1. bare Rh(111), surface Rh atom (bonded to 9 Rh, and to S of the adsorbate; 0.1 Å above the adsorbate-free surface's top heavy atom; one of 2 alike) beside reacted EtSH (split into C2H5S (on Rh) and H (on Rh)), coverage 1.01 per nm²: r2SCAN+rVV10 (remark: other products may be lower) shortest bond length Rh-Rh 2.63 Å, longest bond length Rh-Rh 2.81 Å, bond length Rh-S (to the adsorbate) 2.23 Å